{"compound": "monoclinic CsB2PO6", "space_group": "C2/c", "method": "r²SCAN", "volume [Å3/atom]": 14.3}
{"compound": "cubic Ti2VTc", "space_group": "Fm-3m", "method": "r²SCAN", "volume [Å3/atom]": 15.3}
{"compound": "orthorhombic ZnSn2O5", "space_group": "Cmcm", "method": "HSE06", "volume [Å3/atom]": 13.0}
{"compound": "monoclinic InGa7N8", "space_group": "Cm", "method": "r2SCANh", "volume [Å3/atom]": 11.8}